First-principles data

With r²SCAN, we obtain for a Ga atom (bonded to 5 O; 3.80 Å from the defect) at interstitial H (charge -1; as H on metal; nearest metals Ga at 1.7 Å, Ga at 1.8 Å, Ga at 2.8 Å, Ga at 3.0 Å and Ga at 3.6 Å) in amorphous gallium-zinc oxide (5:1 Ga:Zn) (remark: not checked against measurements; a learned potential made the glass; usually not the lowest form at this charge; includes a lasting rearrangement of the glass; without the cell's charged background, about 0.2 eV higher per unit of positive charge; with the core hole its sign may differ) an initial-state gallium 1s core-electron binding energy minus its mean value in the film without defects of -0.20 eV and a ΔEB(Ga 1s, initial state) with respect to the same site in the defect-free cell of -0.55 eV.
Calculations on a Ga atom (bonded to 4 O; 2.93 Å from the defect) at interstitial H (charge +1; as a hydroxyl; nearest metals Ga at 2.5 Å, Ga at 2.6 Å, Ga at 2.7 Å, Zn at 2.9 Å and Ga at 2.9 Å) in amorphous Ga-Zn oxide (Ga:Zn = 2:1) with r²SCAN (remark: not checked against measurements; a learned potential made the glass; includes a lasting rearrangement of the glass; without the cell's charged background, about 0.2 eV higher per unit of positive charge; with the core hole its sign may differ) yield an initial-state gallium 1s core-electron binding energy minus its mean value in the film without defects of 0.29 eV and a ΔEB(Ga 1s, initial state) with respect to the same site in the defect-free cell of 0.07 eV.
Calculations on a Ga atom (bonded to 4 O; 3.95 Å from the defect) at an O vacancy holding one H (charge +1; as H on metal; the missing O was bonded to 1 Ga and 2 Zn; nearest metals Ga at 1.7 Å, Zn at 2.0 Å, Zn at 2.2 Å, Zn at 2.9 Å and Zn at 3.8 Å) in amorphous gallium-zinc oxide (1:1 Ga:Zn) with r²SCAN (remark: not checked against measurements; a learned potential made the glass; without the cell's charged background, about 0.2 eV higher per unit of positive charge; with the core hole its sign may differ) yield an initial-state gallium 1s core-electron binding energy minus its mean value in the film without defects of -0.25 eV and a ΔEB(Ga 1s, initial state) with respect to the same site in the defect-free cell of 0.06 eV.
With r²SCAN, we obtain for a Ga atom (bonded to 4 O; 3.00 Å from the defect) at an O vacancy (charge 0; the missing O was bonded to 3 Ga; nearest metals Ga at 1.2 Å, Ga at 1.7 Å, Ga at 3.0 Å, Zn at 3.1 Å and Ga at 3.5 Å) in non-crystalline In–Ga–Zn oxide with [In]:[Ga]:[Zn] = 1:4:1 (remark: not checked against measurements; a learned potential made the glass; with the core hole its sign may differ) an initial-state gallium 1s core-electron binding energy minus its mean value in the film without defects of 0.30 eV and a ΔEB(Ga 1s, initial state) with respect to the same site in the defect-free cell of 0.15 eV.